DFT results

DFT-PBE gives a (001)-oriented surface of zirconium dodecaboride (ZrB12) [Fm-3m, #225] (3.7 Å thick film) (remark: doubtful: it includes the strain energy of another functional's geometry) a surface energy of 3.66 J/m2.
DFT-PBE predicts that a (010)-oriented surface of titanium(IV) oxide (TiO2) [Pnma, #62] (3.8 Å thick film) has a surface energy of 0.30 J/m2. In experiments on TiO2 (rutile, P42/mnm), the mean surface energy is 2.2 J/m² (calorimetry).
DFT-PBEsol predicts that the (010) surface of TiCoSi [Pnma] (5.5 Å film) has a surface energy of 2.74 J/m2.
DFT-PBEsol gives tantalum niobium phosphide (TaNbP2) [Cm, #8] a formation energy of -1.06 eV/atom.
PET-OMAD-S (machine-learned potential) predicts that GaAlAsSb [R3m, #160] has a formation energy of -0.19 eV/atom.
r2SCAN+rVV10 gives TiNbO4 [I-4m2] a density of states within about 0.2 eV of the Fermi level of 0.433 states/eV per atom, a spin polarisation near the Fermi level of 73.38 % and a largest spin moment on one atom of 0.367 μB.
DFT-PBEsol gives the neutral copper interstitial in silver yttrium oxide (AgYO2) [P63/mmc, #194] (32-site supercell) a largest shift of a host atom of 2.979 Å.
DFT-r2SCAN predicts that a neutral platinum vacancy (site 2 of 3) in tetragonal Pt3Al [P4/mbm, #127] (supercell of 32 atoms, under platinum-rich conditions) (remark: doubtful: it includes the strain energy of another functional's geometry) has a formation energy of 1.67 eV.
DFT-PBEsol predicts that NiO [Fm-3m] (remark: not the ground state) has a density of states within about 0.4 eV of the Fermi level of 0.939 states/eV per atom.
PBE+D3(BJ) gives antiperovskite Sr3PbO [Pm-3m, #221] a calculated band gap of 0.00 eV.
PBE+D3(BJ) predicts that InGaAl6As8 [P1] has an electron effective mass of 0.10 m_e.
DFT-PBE predicts that a neutral antimony antisite on the arsenic site in BAlAsSb [Pmm2, #25] (32 atoms per supercell, pure elements as reference) (remark: doubtful: it includes the strain energy of another functional's geometry) has a formation energy of 0.73 eV.
optB88-vdW predicts that a (001)-oriented surface of potassium vanadium selenide (KVSe2) [C2/c, #15] (10.4 Å thick film) has a density of states within about 0.2 eV of the Fermi level of 0.752 states/eV per atom.
HSE06@PBE gives Pb6SSe5 (010) [C2/m, #12] (19.7 Å thick film) a calculated band gap of 0.73 eV.
PET-MAD-S 1.6 (machine-learned potential) gives a (010)-oriented surface of platinum palladium silicide (PtPdSi2) [P21/m, #11] (5.3 Å thick film) a surface energy of 1.50 J/m2.
PBE+D3(BJ) predicts that a neutral platinum vacancy in sudovikovite (platinum(IV) selenide) ((0001) biaxial strain ε = +1.5%, 27-atom cell, Pt-rich limit) has a formation energy of 2.15 eV.